Simulation summary

r2SCAN gives Hf3Rh2Au3 (space group P-62m) an average Hf Bader charge of 1.79 e, an average Rh Bader charge of -1.35 e and an average Au Bader charge of -0.89 e.

r2SCAN predicts that K6 O4 Sr1 (space group #186) has a ΔEf of -1.47 eV atom⁻¹.

r2SCAN gives In1 Na2 (space group #20) an In–In nearest-neighbor distance of 3.06 Å, a minimum sodium–indium bond distance d_min of 3.18 Å and a Na–Na nearest-neighbor distance of 3.27 Å.

r²SCAN+rVV10 gives As4 I1 O6 Tl1 (space group #191) an I quadrupolar coupling constant CQ (absolute value) of 63.2 MHz and a highest NQR transition frequency for I of 18.9 MHz.

HSE06 predicts that In1 Se2 Ti1 (space group #187) has a calculated band-gap energy of 0.00 eV.

r2SCAN predicts that Al3 Ca2 Ga1 Ir2 (space group #8) has a volume of 19.9 Å^3/atom.

r2SCAN gives Cu2 Mn1 Pd4 Te1 (space group #166) an electron occupation of the 5s subshell per tellurium atom of 1.7, a normalized first moment of the occupied Te 5s projected density of states about EF of -12.58 eV, an electron occupation of the 5p subshell per tellurium atom of 4.2 and a normalized first moment of the occupied Te 5p projected density of states about EF of -4.97 eV.

r²SCAN+U shifted to the HSE06 gap gives F7 Fe4 O1 (space group #8) an index of refraction along b at a wavelength of 589 nm of 1.63, an index of refraction at 5° to the a-axis for a wavelength of 589 nm of 1.68 and a principal refractive index at 589 nm (axis nearly normal to the ab plane) of 1.89.

r²SCAN+rVV10 shifted to the HSE06 gap predicts that Cl6 Cs2 Os1 (space group #139) has a long-wavelength index of refraction of 1.91, a high-frequency dielectric constant ε∞ of 3.66, a refractive index n (λ = 589 nm) of 1.92, a long-wavelength birefringence of 0.026, a refractive-index anisotropy at 589 nm of 0.192 and a direct absorption onset at α = 1 μm⁻¹ of 1.68 eV.

HSE06 predicts that epsilon-Au3In has a calculated band-gap energy of 0.00 eV.

r2SCAN predicts that Al1 Cu2 Ga1 Sr1 (space group #44) has an electron occupation of the 3d subshell per copper atom of 9.8, a normalized first moment of the occupied Cu 3d projected density of states about EF of -3.07 eV, an electron occupation of the 4s subshell per gallium atom of 1.3, a normalized first moment of the occupied Ga 4s projected density of states about EF of -6.45 eV, an electron occupation of the 4p subshell per gallium atom of 2.8 and a normalized first moment of the occupied Ga 4p projected density of states about EF of -2.51 eV.

r2SCAN predicts that Ag2 Co1 La8 (space group #12) has a minimum lanthanum–silver bond distance d_min of 3.06 Å and a minimum lanthanum–cobalt bond distance d_min of 3.06 Å.

r²SCAN+rVV10 gives Cd3Ga2Te6 (space group C2) a CBM effective mass of 0.15 m0.

r2SCAN predicts that Au1 Ni3 Zn2 (space group #123) has an absorptive part of the interband relative permittivity at 0.5 eV of 60, an absorptive part of the interband relative permittivity at 0.75 eV of 55, an absorptive part of the interband relative permittivity at 1 eV of 40, an absorptive part of the interband relative permittivity at 1.25 eV of 27, an absorptive part of the interband relative permittivity at 1.5 eV of 20 and an absorptive part of the interband relative permittivity at 2 eV of 13.

r²SCAN+U gives Cr2 Fe3 O12 Si3 (space group #9) a ΔEf of -2.43 eV atom⁻¹.

r²SCAN+rVV10 gives As3 Cs4 (space group #63) a volume of 39.9 Å^3/atom.